Simulation summary

Formula  Case  Method  Largest slab-atom displacement at the moment the ejected AlF comes clear [Å]
F-modified Al(111) (10.9 F nm⁻² added to the bare surface)  recoil ejection of AlF from the surface, outward normal recoil on the AlF moiety as a whole, bridging ligands shared with neighbours included, surface coordination 6 Al-Al/1 F-Al, Al 4.28 Å down from the highest atom, 0.83 nm² surface cell, 0 K, 4.375 eV, one trajectory  r2SCAN molecular dynamics  2.42